Q: What does r²SCAN+rVV10 give for C24H22Cu2I2N4 in P-1?
A: The band gap pressure coefficient is -34.7 meV/GPa, the computed bandgap volume deformation potential αV is 0.46 eV, the computed rate of change of the minimum vertical gap with the natural logarithm of volume is 0.20 eV and the bulk modulus of elasticity is 13.4 GPa.

Q: What does r²SCAN+rVV10 give for SmDyS2I2 in Pmm2?
A: The hole density-of-states effective mass is 1.8 m_0, the Nv at room temperature is 6.2e+19 cm^-3 and the ΔE(VB1–VB2) is 0.03 eV.